First-principles data

Cu impurity at the Sigma 3 (111) symmetric tilt boundary about [1-10] in bcc Ta (replacing Ta at the most compressed boundary site, coverage of one solute atom per 0.76 nm²) was studied in r2SCAN meta-GGA (remark: this method missed its lab check), where its segregation energy ΔE_seg from a bulk Ta substitutional site (negative if bound) equals -1.36 eV.